Calculated properties

| crystal | case | theory | remark | longest silicon-iodine bond length in the adsorbate [angstrom] |
|---|---|---|---|---|
| SiI2OCH(CH2N(CH3)2)(CH3) adsorbed on Ni/Si-terminated NiSi(111) precovered with 10.4 O per nm² | slab cell with a surface area of 1.54 nm² | rev-vdW-DF2 | the surface itself rearranges; the layer rearranges into a lower form than its reference; an adsorbed state may be short-lived; may include a further rebuilding of the surface | 2.49 |